Calculated properties

LDA gives a 2D sheet of monoclinic As2S2Se (P2_1/c) (1-layer slab) a VBM depth below vacuum of 5.81 eV.
MS1 predicts that the (110) surface plane of tetragonal Mg2STe (I-42d) (8.6 Å slab) has a VBM depth below vacuum of 5.98 eV.
HSE06 predicts that the (110) surface plane of monoclinic SrAsH (P2_1/m) (6.3 Å slab) has a VBM depth below vacuum of 4.12 eV.
LDA predicts that the (010) surface of Tl2Cu2ZrS4 (C2/m) (3.7 Å film) has a VBM depth below vacuum of 5.42 eV.
rVV10 gives a 2D sheet of monoclinic Bi2Sb4S4Te5 (Cm) (2L) (remark: doubtful) a VBM depth below vacuum of 5.20 eV.
HSE06 predicts that the (11-20) surface plane of rhombohedral Ga4BAs3Sb2 (R3m) (6.0 Å slab) has a VBM depth below vacuum of 5.24 eV.
r2SCAN predicts that the (001) surface plane of monoclinic GdS2 (P2_1/c) (15.5 Å slab) has a VBM depth below vacuum of 5.29 eV.
WC predicts that a 2D sheet of GaSF (remark: doubtful) has a VBM depth below vacuum of 7.13 eV.
HISS gives the (100) surface of Rb2NiBr5 (I4mm) (18.6 Å film) a VBM depth below vacuum of 7.36 eV.
r2SCAN+D4 gives the (11-20) surface of RbLaS2 (R-3m) (6.4 Å film) a VBM depth below vacuum of 4.16 eV.
r2SCAN+D3(BJ)-ATM gives the (11-20) surface plane of trigonal Pd2TeSe6 (P-31m) (13.4 Å slab) a VBM depth below vacuum of 5.17 eV.
LDA gives the (101) surface of Ag2HgI4 (I-42m) (11.3 Å film) a VBM depth below vacuum of 6.04 eV.
r2SCAN gives the (010) surface of BeZnTe2 (Pna21) (8.2 Å film) a VBM depth below vacuum of 5.70 eV.
HISS+SOC predicts that a 2D sheet of orthorhombic HgCdAsBr (Pmma) (2L) has a VBM depth below vacuum of 6.27 eV.
BEEF-vdW predicts that the point defect Sn_Ga in a sheet of AlGaSe3 (1 of 6 replaced) has a VBM depth below vacuum of 5.84 eV.
r2SCAN predicts that the (100) surface plane of orthorhombic BiAgSF2 (Cmcm) (7.6 Å slab) has a VBM depth below vacuum of 6.30 eV.
LDA gives the (110) surface plane of orthorhombic ZnBeSe2 (Pmn2_1) (10.2 Å slab) a VBM depth below vacuum of 5.61 eV.
PBEsol gives the (001) surface plane of triclinic Sc2GeTe4 (P-1) (12.8 Å slab) a VBM depth below vacuum of 4.79 eV.
WC predicts that a 2D sheet of BiAlSe has a VBM depth below vacuum of 4.31 eV.
BLYP+D3(BJ) gives the (110) surface plane of cubic CdMgRb2F6 (Fm-3m) (9.0 Å slab) a VBM depth below vacuum of 6.55 eV.
HSE06 predicts that a (11-20)-oriented film of ZnKP (slab thickness of about 10 Å, indexed in the ordered cell, K atoms nearest the surface replaced with Na) has a VBM depth below vacuum of 4.22 eV.
HISS predicts that the (11-20) surface plane of rhombohedral Zn2HgS2Se (R3m) (7.9 Å slab) has a VBM depth below vacuum of 6.53 eV.
r2SCAN predicts that the (010) surface plane of orthorhombic Li2S (Pnma) (9.4 Å slab) has a VBM depth below vacuum of 5.21 eV.
r2SCAN+D3(BJ)-ATM predicts that the (11-20) surface plane of rhombohedral LuKO2 (R-3m) (6.7 Å slab) has a VBM depth below vacuum of 3.80 eV.